We ran RPBE//rev-vdW-DF2 on the reaction TiCpCl3* + SiH3* → TiCpCl2* + SiH3Cl* on Si/Ti-terminated Ti5Si3(0001) (remark: the program warned about an electronic state) and found that its activation barrier from the separately adsorbed reactants is 2.37 eV.

When the reaction NH3(g) + CH3* → NH2* + CH4(g) (exchange with a surface group; the molecule's H atom bonds to the surface group's C atom, and the rest of the molecule stays on the surface) at a surface Ga atom on otherwise clean GaN(10-10), with one Si atom in the nearest like top site that isn't bonded to the site (a neighbouring N bears H, 1.32 nm² cell) is calculated with r2SCAN+rVV10 (remark: its electronic state is in doubt), the H-C distance at the transition state (a bond that the reaction forms) is 1.33 Å, the N-H distance at the transition state (a bond that the reaction breaks) is 1.45 Å, the Ga-C distance at the transition state (a bond that the reaction breaks) is 2.17 Å and the lower bound on the transition state's imaginary frequency is 1103 cm-1.

We ran HSE06 on the point defect Mn_Zr in baddeleyite (ZrO2) (charge +2, spin 1/2, about C1 symmetry, nucleus: O with 3 Zr at 2.16 to 2.23 Å, 2.96 Å from the atom with the most spin) (remark: the ground state is unsure; may be spin-contaminated) and found that its net p spin on the atom (in its PAW sphere) is -0.653 electrons.

We ran LAK on r2SCAN geometries on an O atom (bonded to 2 In and 2 Ga; 3.05 Å from the defect) at an O vacancy (charge 0; the missing O was bonded to 1 In, 2 Ga and 1 Zn; nearest metals In at 1.6 Å, Ga at 1.6 Å, Ga at 2.7 Å, Zn at 3.1 Å and Ga at 3.2 Å) in amorphous In-Ga-Zn-O (In:Ga:Zn = 3:2:1) (remark: such values missed their lab check; a learned potential made the glass; the structure isn't a minimum in HSE06) and found that its quadrupole coupling C_Q of ¹⁷O is 2.70 MHz.